| Crystal | Space group | System | Functional | Remark | Result |
|---|---|---|---|---|---|
| rhombohedral Sb | R-3m | - | DFT-PBEsol | doubtful | density of states within about 0.4 eV of the Fermi energy 0.244 states/eV per atom |
| P3Te4Y8Zn | R-3m | - | r2SCAN+SOC | - | density of states within about 0.4 eV of the Fermi energy 0.401 states/eV per atom |
| Cm3CdO4 | R-3m | neutral Cd-site vacancy (V_Cd), 32-atom supercell | DFT (r2SCAN) | doubtful | density of states within about 0.4 eV of the Fermi energy 0.267 states/eV per atom; spin polarization near E_F -1.01 % |
| BaGe2PdRh | I-4m2 | neutral Rh-site vacancy (V_Rh), 25-atom supercell | DFT (r2SCAN) | - | density of states within about 0.4 eV of the Fermi energy 0.470 states/eV per atom |
| ZrNi2Te3 | P21/m | - | BEEF-vdW | - | density of states within about 0.4 eV of the Fermi energy 0.889 states/eV per atom |
| La3N3Pd2Si2 | I4/mmm | Al-for-Si substitution (Al_Si), substituted fraction x = 1/10 | N12 | - | density of states within about 0.4 eV of the Fermi energy 0.367 states/eV per atom |
| Ge4Sc3 | Cmcm | - | r2SCAN+D3(BJ)-ATM | - | density of states within about 0.4 eV of the Fermi energy 0.333 states/eV per atom |
| Cu3Ir4O12 | Im-3 | Rh-for-Ir substitution (Rh_Ir), substituted fraction x = 1/8 | HSE12s | doubtful: the cell isn't fully relaxed | density of states within about 0.4 eV of the Fermi energy 0.081 states/eV per atom; spin polarization near E_F -99.93 %; cell spin magnetic moment 18 μB; maximum site-projected spin moment 0.921 μB |
| Ta3Si5C8 | Pm | Al substituting for Si (site 4 of 5), 1 in 10 | HSEsol | - | density of states within about 0.4 eV of the Fermi energy 0.285 states/eV per atom |
| Ga4Ir2RuSr | R-3m | Au-for-Ru substitution (Au_Ru), substituted fraction x = 1/4 | r2SCAN+rVV10 | - | density of states within about 0.4 eV of the Fermi energy 0.346 states/eV per atom |
| NbNi2Si2 | I4/mmm | neutral Nb-on-Si antisite, 25-atom cell | DFT (r2SCAN) | - | density of states within about 0.4 eV of the Fermi energy 0.495 states/eV per atom |
| Mg3Hf3Zr | P63/m | - | DFT-PBEsol | - | density of states within about 0.4 eV of the Fermi energy 0.858 states/eV per atom; VRH shear modulus G 38.70 GPa; Hill-averaged Young's modulus 99.26 GPa; single-crystal elastic constant C11 127.7 GPa; single-crystal elastic constant C12 57.07 GPa; single-crystal elastic constant C13 40.83 GPa |
| BaCa3Pd | Pm-3m | neutral B in an interstitial position (B_i), 40-atom supercell | v2-sregTM | - | density of states within about 0.4 eV of the Fermi energy 0.900 states/eV per atom |
| Pd5Sr4Zn3 | P-6m2 | - | hybrid DFT (HSE06) | - | density of states within about 0.4 eV of the Fermi energy 0.312 states/eV per atom |
| Ge2MgSrZn2 | P-3m1 | - | AM05 | - | density of states within about 0.4 eV of the Fermi energy 0.204 states/eV per atom |
| Ca2CuO3 | Immm | Zr-for-Cu substitution (Zr_Cu), 11.1% Zr doping | hybrid DFT (HSE06) | doubtful: the cell isn't fully relaxed | density of states within about 0.4 eV of the Fermi energy 0.162 states/eV per atom |